Simulation summary

## gaseous ZrS, name: zirconium monosulfide
binary-encounter-Bethe (BEB) theory on Hartree-Fock orbitals with an ωB97M-V threshold results
remark: not checked against measurements; its ionization threshold is unsure; Hartree-Fock's electronic state may differ from DFT's; a ground state's spin is unsure; spin-contaminated
electron-impact ionization rate coefficient (Maxwellian electrons, kT = 2 eV): 1.9e-15 m³/s
electron-impact ionization rate coefficient (Maxwellian electrons, kT = 3 eV): 9.2e-15 m³/s
electron-impact ionization rate coefficient (Maxwellian electrons, kT = 5 eV): 3.7e-14 m³/s
electron-impact ionization rate coefficient (Maxwellian electrons, kT = 10 eV): 1.3e-13 m³/s

## gaseous ReS, name: rhenium monosulfide
binary-encounter-Bethe (BEB) theory on Hartree-Fock orbitals with an ωB97M-V threshold results
remark: not checked against measurements; Hartree-Fock's electronic state may differ from DFT's; a ground state's spin is unsure
electron-impact ionization rate coefficient (Maxwellian electrons, kT = 2 eV): 8.2e-16 m³/s
electron-impact ionization rate coefficient (Maxwellian electrons, kT = 3 eV): 4.8e-15 m³/s
electron-impact ionization rate coefficient (Maxwellian electrons, kT = 5 eV): 2.3e-14 m³/s
electron-impact ionization rate coefficient (Maxwellian electrons, kT = 10 eV): 9.3e-14 m³/s

## gaseous ZrCpBr2, name: dibromo(cyclopentadienyl)zirconium
binary-encounter-Bethe (BEB) theory on Hartree-Fock orbitals with an ωB97M-V threshold results
remark: not checked against measurements; Hartree-Fock's electronic state may differ from DFT's
electron-impact ionization rate coefficient (Maxwellian electrons, kT = 2 eV): 1.1e-15 m³/s
electron-impact ionization rate coefficient (Maxwellian electrons, kT = 3 eV): 6.9e-15 m³/s
electron-impact ionization rate coefficient (Maxwellian electrons, kT = 5 eV): 3.8e-14 m³/s
electron-impact ionization rate coefficient (Maxwellian electrons, kT = 10 eV): 1.8e-13 m³/s

## gaseous SnCl4(OMe2), name: tetrachloro(dimethyl ether)tin
binary-encounter-Bethe (BEB) theory on Hartree-Fock orbitals with an ωB97M-V threshold results
remark: not checked against measurements
electron-impact ionization rate coefficient (Maxwellian electrons, kT = 2 eV): 2.9e-16 m³/s
electron-impact ionization rate coefficient (Maxwellian electrons, kT = 3 eV): 3.1e-15 m³/s
electron-impact ionization rate coefficient (Maxwellian electrons, kT = 5 eV): 2.4e-14 m³/s
electron-impact ionization rate coefficient (Maxwellian electrons, kT = 10 eV): 1.4e-13 m³/s

## gaseous ScI2, name: scandium diiodide
binary-encounter-Bethe (BEB) theory on Hartree-Fock orbitals with an ωB97M-V threshold results
remark: not checked against measurements; its ionization threshold is unsure; Hartree-Fock's electronic state may differ from DFT's; may be too high, from the shift of the highest orbital
electron-impact ionization rate coefficient (Maxwellian electrons, kT = 2 eV): 2.5e-15 m³/s
electron-impact ionization rate coefficient (Maxwellian electrons, kT = 3 eV): 1.3e-14 m³/s
electron-impact ionization rate coefficient (Maxwellian electrons, kT = 5 eV): 5.5e-14 m³/s
electron-impact ionization rate coefficient (Maxwellian electrons, kT = 10 eV): 1.9e-13 m³/s

## gaseous LaHEt2, name: diethylhydridolanthanum
binary-encounter-Bethe (BEB) theory on Hartree-Fock orbitals with an ωB97M-V threshold results
remark: not checked against measurements; Hartree-Fock's electronic state may differ from DFT's
electron-impact ionization rate coefficient (Maxwellian electrons, kT = 2 eV): 1.4e-15 m³/s
electron-impact ionization rate coefficient (Maxwellian electrons, kT = 3 eV): 7.9e-15 m³/s
electron-impact ionization rate coefficient (Maxwellian electrons, kT = 5 eV): 3.7e-14 m³/s
electron-impact ionization rate coefficient (Maxwellian electrons, kT = 10 eV): 1.5e-13 m³/s

## gaseous TaCl3(OMe), name: trichloro(methoxo)tantalum
binary-encounter-Bethe (BEB) theory on Hartree-Fock orbitals with an ωB97M-V threshold results
remark: not checked against measurements; Hartree-Fock's electronic state may differ from DFT's
electron-impact ionization rate coefficient (Maxwellian electrons, kT = 2 eV): 4.5e-16 m³/s
electron-impact ionization rate coefficient (Maxwellian electrons, kT = 3 eV): 3.2e-15 m³/s
electron-impact ionization rate coefficient (Maxwellian electrons, kT = 5 eV): 2.1e-14 m³/s
electron-impact ionization rate coefficient (Maxwellian electrons, kT = 10 eV): 1.1e-13 m³/s

## gaseous CdF, name: cadmium monofluoride
binary-encounter-Bethe (BEB) theory on Hartree-Fock orbitals with an ωB97M-V threshold results
remark: not checked against measurements
electron-impact ionization rate coefficient (Maxwellian electrons, kT = 2 eV): 1.7e-16 m³/s
electron-impact ionization rate coefficient (Maxwellian electrons, kT = 3 eV): 1.1e-15 m³/s
electron-impact ionization rate coefficient (Maxwellian electrons, kT = 5 eV): 6.3e-15 m³/s
electron-impact ionization rate coefficient (Maxwellian electrons, kT = 10 eV): 3.2e-14 m³/s

## gaseous GeF4(thf), name: tetrafluoro(tetrahydrofuran)germanium
binary-encounter-Bethe (BEB) theory on Hartree-Fock orbitals with an ωB97M-V threshold results
remark: not checked against measurements
electron-impact ionization rate coefficient (Maxwellian electrons, kT = 2 eV): 7.5e-17 m³/s
electron-impact ionization rate coefficient (Maxwellian electrons, kT = 3 eV): 9.8e-16 m³/s
electron-impact ionization rate coefficient (Maxwellian electrons, kT = 5 eV): 9.8e-15 m³/s
electron-impact ionization rate coefficient (Maxwellian electrons, kT = 10 eV): 7.3e-14 m³/s

## gaseous CH2FCH=CH2, name: 3-fluoropropene
binary-encounter-Bethe (BEB) theory on Hartree-Fock orbitals with an ωB97M-V threshold results
remark: not checked against measurements
electron-impact ionization rate coefficient (Maxwellian electrons, kT = 2 eV): 1.3e-16 m³/s
electron-impact ionization rate coefficient (Maxwellian electrons, kT = 3 eV): 1.1e-15 m³/s
electron-impact ionization rate coefficient (Maxwellian electrons, kT = 5 eV): 7.8e-15 m³/s
electron-impact ionization rate coefficient (Maxwellian electrons, kT = 10 eV): 4.5e-14 m³/s

## gaseous SiPhCl2, name: dichloro(phenyl)silicon
binary-encounter-Bethe (BEB) theory on Hartree-Fock orbitals with an ωB97M-V threshold results
remark: not checked against measurements
electron-impact ionization rate coefficient (Maxwellian electrons, kT = 2 eV): 6.5e-16 m³/s
electron-impact ionization rate coefficient (Maxwellian electrons, kT = 3 eV): 4.6e-15 m³/s
electron-impact ionization rate coefficient (Maxwellian electrons, kT = 5 eV): 2.8e-14 m³/s
electron-impact ionization rate coefficient (Maxwellian electrons, kT = 10 eV): 1.5e-13 m³/s

## gaseous Rh(acac)(C4H6), name: (acetylacetonato)(butadiene)rhodium
binary-encounter-Bethe (BEB) theory on Hartree-Fock orbitals with an ωB97M-V threshold results
remark: not checked against measurements; Hartree-Fock's electronic state may differ from DFT's
electron-impact ionization rate coefficient (Maxwellian electrons, kT = 2 eV): 1e-15 m³/s
electron-impact ionization rate coefficient (Maxwellian electrons, kT = 3 eV): 6.6e-15 m³/s
electron-impact ionization rate coefficient (Maxwellian electrons, kT = 5 eV): 3.8e-14 m³/s
electron-impact ionization rate coefficient (Maxwellian electrons, kT = 10 eV): 1.9e-13 m³/s